Computed values

SnIn$_{2}$GeTe$_{4}$ (P1) by r²SCAN (remark: doubtful: it includes the strain energy of another functional's geometry) → enthalpy of formation -0.24 eV atom⁻¹
Al$_{3}$Ga$_{5}$N$_{8}$ (Amm2) by r²SCAN → density 5.091 g/cm^3, avg. NN distance r$_{NN}$ 1.914 Å, unit-cell parameter a 3.151 Å, unit cell dimension b 12.60 Å, length of lattice vector c 8.898 Å, N-site bond length averaged over the 4 nearest neighbours 1.929 Å
Pt$_{6}$WMoGe$_{8}$ (R3) by MACE-MPA-0 (machine-learned potential) → K$_{0}$ 120 GPa
AuAgPt$_{3}$ (Cm), Cm-type ordering by PBEsol → average volume per atom 15.6 Å³/atom